With r²SCAN+rVV10, we obtain for a surface Hf atom (bonded to 6 O, and to O of the adsorbate; 3.7 Å below the adsorbate-free surface's top heavy atom) beside reacted HCHO (turned into CH3O2 (with OH from the slab, on Hf)) on HfO$_{2}$ (amorphous, 6.7 surface OH per nm²) (coverage = 0.84/nm2) (remark: one small patch, and a learned potential made the glass; other products may be lower) a shortest Hf–O bond of 2.08 Å, a longest Hf-O bond distance of 2.27 Å and a substrate–adsorbate bond distance d(Hf–O) of 2.22 Å.